Cu₄NiSi₂S₇ (space group C2, monoclinic), 6 GPa by r²SCAN-L -> D(E) averaged from about 0.4 eV below to about 0.4 eV above EF 0.359 states/eV per atom, spin polarization ratio near the Fermi energy -15.50 %, maximum spin magnetic moment on a single atom 1.024 μ_B
Pd3NiAu2 (space group P4/mmm) by DFT-PBEsol -> theoretical density 14.55 g/cm3, nearest-neighbor distance averaged over all atoms 2.673 Å, unit-cell edge length a 2.797 Å, c lattice constant 11.26 Å, avg. NN distance at the Au site (8 neighbors) 2.805 Å
La₄N₂O₃ (space group C2/m, monoclinic), +0.8% (001) biaxial strain by DFT-PBEsol -> energy difference ΔE with respect to the unstrained lattice 1.004 meV atom⁻¹, average in-plane normal stress (+ tensile, − compressive) 1.110 GPa
Xe (space group Fm3̄m, cubic), 4 GPa by HSE06+D3 -> calculated minimum direct band gap 7.694 eV; vs observed: Xe (fcc, Fm-3m) at ambient pressure: band gap 9.3 eV